Calculated properties

According to r2SCAN, B1 CaTe (temperature: 300) has a largest eigenvalue of κ_lat (r2SCAN, phonon BTE, T = 300 K) of 10.01 W/m-K, an isotope-pure κ_ph at T = 300 K, averaged over directions (BTE, r2SCAN) of 10.41 W/m-K, a four-phonon contribution to the total scattering rate of heat-carrying phonons at 300 K (BTE, r2SCAN) of 13.4 %, a Λ_50 at 300 K (phonon BTE, r2SCAN) of 48.6 nm, a lattice thermal conductivity along the a axis at 300 K from the Boltzmann transport equation with r2SCAN of 10.01 W/m-K and a component of the lattice thermal conductivity tensor along b at 300 K (DFT-r2SCAN, BTE) of 10.01 W/m-K.
At the r²SCAN+U level, orthorhombic Ti2O3 in Ibca shows a magnetic moment of 0.40 Bohr magnetons per atom.
At the r²SCAN+rVV10 level, HgCd2ZnSe4 in I-42m (temperature: 400) shows a largest eigenvalue of κ_lat (r2SCAN, phonon BTE, T = 400 K) of 1.00 W/m-K, an isotope-pure κ_ph at T = 400 K, averaged over directions (BTE, r2SCAN) of 0.99 W/m-K, a four-phonon contribution to the total scattering rate of heat-carrying phonons at 400 K (BTE, r2SCAN) of 39.9 %, a Λ_50 at 400 K (phonon BTE, r2SCAN) of 13.5 nm, a lattice thermal conductivity along the a axis at 400 K from the Boltzmann transport equation with r2SCAN of 0.98 W/m-K and a component of the lattice thermal conductivity tensor along b at 400 K (DFT-r2SCAN, BTE) of 0.98 W/m-K.
According to r2SCAN, rhombohedral ordered Ga0.5Al0.5F3 in R32 has a magnetic moment of 0.00 Bohr magnetons per atom.
At the r2SCAN level, trigonal ThCu2P2 in P-3m1 shows a calculated direct band gap of 0.70 eV.
According to r²SCAN+U, LiCr(CO3)2 in R-3 (temperature: 300) (remark: without scattering by spins) has a lattice thermal conductivity along the most conductive direction at 300 K (BTE, r2SCAN+U) of 13.58 W/m-K, a directionally averaged isotopically pure lattice thermal conductivity κ_lat at 300 K from the Boltzmann transport equation with r²SCAN+U of 10.57 W/m-K, a r2SCAN+U phonon thermal conductivity in the a direction at 300 K from Boltzmann transport theory of 13.58 W/m-K, a κ_lat,b (300 K, BTE, r²SCAN+U) of 13.58 W/m-K and a κ_ph ∥ c (300 K, BTE, r2SCAN with Hubbard U) of 4.30 W/m-K.
At the r²SCAN, quasi-harmonic to first order level, D019 WCo3 in P63/mmc shows a r²SCAN orientation-averaged coefficient of linear thermal expansion at 300 K of 8.7 ×10⁻⁶ K⁻¹, a r²SCAN mean coefficient of linear thermal expansion (CLTE) between 300 and 1000 K of 9.3 ×10⁻⁶ K⁻¹, a r2SCAN Grüneisen parameter γ at 300 K of 1.90 and a constant-volume thermal pressure coefficient at 300 K from the r2SCAN functional of 6.36 MPa/K.
According to r²SCAN0, of the electrons alone, at long wavelengths, Y2Zr2O7 pyrochlore has a double refraction of 0.000 and an index of refraction (n) of 1.977.